First-principles data

LAK on r²SCAN geometries gives an In atom (bonded to 5 O at 2.05 to 2.23 Å) in amorphous multicomponent oxide with In, Ga and Zn cations in a mole ratio of 2:3:1 (pristine, quenched model 3) (remark: such values missed their lab check, which had only other elements; a learned potential made the glass) a ¹¹⁵In nuclear quadrupole coupling constant (C_Q) of 174 MHz. r²SCAN gives non-polar orthorhombic (Pbcn) HfO2 with N on 3.12% of the anion sites and H on 3.12% of the anion sites (variable-cell relaxation to zero stress, Hf32O60N2H2 supercell) (remark: not checked against measurements) an energy difference from the polar Pca2_1 phase, E − E(Pca2_1) of 51.7 meV per formula unit. r²SCAN gives Ir diffusion by exchange with a vacancy in NiAl (Pm-3m) (on the Ni sublattice, in a pair with one Ni vacancy) a magnetic moment of Ir at the transition state of 0 Bohr magnetons, a saddle-point relaxation volume of 4.9 Å3, a nearest iridium-aluminum distance at the transition state of 2.44 Å and a nearest iridium-nickel distance at the transition state of 2.51 Å. CCSD(T)//ωB97X-D3(BJ) predicts that gaseous IrCp(PH3) (name: (cyclopentadienyl)(phosphine)iridium) (remark: not checked against measurements) has a vertical IP of 6.42 eV, an adiabatic IE of 6.21 eV, a vertical first electron affinity of 0.74 eV, an adiabatic EA of 1.03 eV and a VDE of the anion of 1.24 eV. r²SCAN predicts that an In atom (bonded to 5 O; 2.55 Å from the defect) at an O vacancy holding one H (charge +1; as H on metal; the missing O was bonded to 3 Ga; nearest metals Ga at 1.6 Å, Ga at 2.8 Å, Ga at 2.9 Å, In at 3.1 Å and Ga at 3.5 Å) in amorphous In-Ga-O with In:Ga = 1:2 (remark: not checked against measurements; a learned potential made the glass; without the cell's charged background, about 0.2 eV higher per unit of positive charge; with the core hole its sign may differ) has an initial-state In 1s binding energy relative to the average for indium in the defect-free film of 0.28 eV and a defect-induced initial-state shift in the In 1s binding energy of the same atom of -0.25 eV. r²SCAN predicts that the (211) facet of CuBe (Pm-3m) (topmost surface Cu atom, 16.4 Å slab after relaxation in the (1×1) cell, cleaved across a 1.09 Å interplanar gap, each face terminated by Cu and Be) has a z − z_bulk (z along the outward surface normal) of -0.16 Å, a lateral displacement relative to the bulk-terminated position of 0.07 Å, a q_Bader of -1.32 e and a d_min(Cu-Be) of 2.217 Å. harmonic transition-state theory on rev-vdW-DF2 predicts that the reaction SiH4* → SiH3* + H* on Rh(111) precovered with 1.3 hfac per nm² (1.57 nm² cell, hfac: hexafluoroacetylacetonate) (remark: this method missed its lab check on clean surfaces' barriers; no saddle, as the path falls straight to the products; further bonds break past the saddle) has a log₁₀(k_−1/s⁻¹), reverse step, per site with θ = 1 for each reacting adsorbate, T = 300 °C of -9.8 and a log10 of the reactive sticking probability at 300 °C, assuming no blocking by the layer of -0.2. r²SCAN+rVV10 predicts that the band of the bend of CH bonded to two C and Ru (mixed with the C-C stretch of CH bonded to two C and Ru; the highest in wavenumber of 7 such; 2 modes per cell) at the reacting site after the step Ru(chd)(CO)3 → Ru(chd)(CO)2* + CO (chd = 1,3-cyclohexadiene) on NH2/NH-terminated β-Si3N4(0001) (6.0 NH2 nm⁻², 6.0 NH nm⁻²) (computational cell 1.5 nm² in area) (remark: such values missed their lab check in r2SCAN+rVV10; the product may have lower forms) has a harmonic vibrational frequency (intensity-weighted average) of 1436 cm⁻¹ and a ν̃_harm with H replaced by ²H of 1328 cm⁻¹. LAK on r²SCAN geometries gives an O atom (bonded to 4 In at 2.12 to 2.35 Å) in amorphous In2O3 (defect-free, quenched sample 6) (remark: such values missed their lab check; a learned potential made the glass; the sign means little, as η is near 1) an oxygen-17 quadrupolar coupling C_Q of -1.38 MHz. r²SCAN predicts that a Gd atom occupying a La lattice site in rhombohedral LaAlO3 (R-3c) has a shortest Gd–O bond length, q = 0 of 2.39 Å and an off-center displacement of Gd (charge state 0) of 0.04 Å. r²SCAN+rVV10 gives a zero-bias MIM junction of FE HfO2(001) (Pca2_1) with W(110) on both sides (8 cation planes thick, bcc W strained to fit the film, abrupt single-domain model, polarization counted from cubic fluorite, with 1 O removed for each outermost cation at its top interface, polarized toward the top interface, planes counted from the interface that the polarization points away from) (remark: not checked against measurements) a DOS at the Fermi level in cation layer 1 of 0.12 per eV per cation, a DOS at the Fermi level in cation layer 2 of 0.0075 per eV per cation, a DOS at the Fermi level in cation layer 3 of 0.00043 per eV per cation, a DOS at the Fermi level in cation layer 4 of 5.3e-05 per eV per cation, a DOS at the Fermi level in cation layer 5 of 0.00030 per eV per cation and a DOS at the Fermi level in cation layer 6 of 0.0045 per eV per cation. r²SCAN on r²SCAN+rVV10 geometries predicts that an O atom (in C12H29O4Zr; bonded to C and Zr; one of 3 alike) of reacted Zr(OiPr)4 (turned into C12H29O4Zr (with H from the slab, on O)) on α-cristobalite SiO2(101) surface with 4.9 single silanol groups per nm² (surface coverage 0.61 nm⁻²) (remark: other products may be lower) has a net Bader charge of the oxygen atom in the ground state of -1.24 e, an O Bader charge (core-hole state, incl. hole charge) of -0.73 e, a ΔN_Bader of the adsorbate (core-hole state minus ground state, overestimates charge transfer) of 0.12 and an initial-state ΔBE(O 1s) range across like atoms (max − min) of 0.33 eV. transition-state theory on RPBE//r²SCAN+rVV10 gives the reaction NH3(g) → NH2* + H* (dissociative adsorption; NH2 goes to the Ge atom and H to the Sn atom) at the two atoms of one dimer (bare Ge and bare Sn) on bare germanium (001) wafer surface, 2×1 reconstructed (slab model with a 2.56 nm² lateral cell) (remark: r2SCAN+rVV10 missed its lab check on barriers) a log10(rate/s⁻¹) per free site from the gas at 1 Torr, 300 °C of -7.2, a log10(rate/s⁻¹) per free site from the gas at 1 Torr, 400 °C of -5.8, a log10(rate/s⁻¹) per free site from the gas at 1 Torr, 500 °C of -4.7, a log10 of the surface reaction rate constant in s⁻¹, starting from the adsorbed state, at 300 °C of -1.7, a log10 of the surface reaction rate constant in s⁻¹, starting from the adsorbed state, at 400 °C of 0.5 and a log10 of the surface reaction rate constant in s⁻¹, starting from the adsorbed state, at 500 °C of 2.0. PBEsol on HSE06 geometries gives a Ge atom occupying a Ga lattice site adjacent to a Be atom occupying a Ga lattice site in beta-Ga2O3 (charge +1, spin 1/2, on the Ga site with 4 O at a mean 1.84 Å and the Ga site with 4 O at a mean 1.84 Å, about C1 symmetry, nucleus: Ge with 4 O at 1.76 to 1.78 Å, part of the defect, 3.35 Å from the atom with the most spin) a CQ(⁷³Ge) of -26.5 MHz and a site spin magnetisation (Voronoi-cell integration) of 0.000 electrons. r²SCAN gives Os migration by the vacancy mechanism in RhAl (Pm-3m) (on Rh's site, paired with a vacancy of Rh) (remark: not checked against measurements; activation energies built on it missed their lab check) an activation energy for migration in three dimensions of 4.81 eV and a maximum saddle-point energy of the dopant-moving jumps, with the lowest dopant–vacancy pair as zero of 4.81 eV. HISS predicts that Cu on Zn's site in wurtzite ZnO (P63mc) (net spin 2 μB at charge +1 and 1 μB at charge 0) (remark: such values missed their lab check) has an effective phonon energy at charge +1, +1/0 configuration coordinate of 44 meV, a structural relaxation energy of the q = 0 state from the atomic positions of the q = +1 state of 0.89 eV, a Huang–Rhys factor in charge state 0, starting from the geometry of charge state +1 of 18, an effective phonon energy at charge 0, +1/0 configuration coordinate of 45 meV and a spectral width of the emission at T = 0 K (e⁻ capture, initial q = +1) of 0.52 eV.